B3LYP-D4/C-PCM with 12 explicit outer waters predicts that [Y(C3H2O4)2(H2O)5]⁻(aq) (square antiprismatic, singlet, ligand bound by 3 carboxyl O; ligand, in any protonation state: malonate) has a mean yttrium–carboxyl oxygen bond length of 2.349 Å, an average Y–OH₂ bond length of 2.434 Å, a number of hydrogen bonds donated to outer-sphere water molecules of 7 and a number of hydrogen bonds accepted from outer-sphere water molecules of 9.